DFT results

When Ti_Ni at the 1/2⟨110⟩ edge dislocation in Ni in Fm-3m, No. 225 (Burgers vector 1/2⟨110⟩, line along ⟨112⟩, glide plane (111), one defect per 8.7 Å of line) is calculated with r²SCAN on RPBE geometries (remark: this method missed its lab check), the dislocation binding energy E<sub>b</sub> (E<sub>b</sub> > 0 means attraction) is 0.43 eV.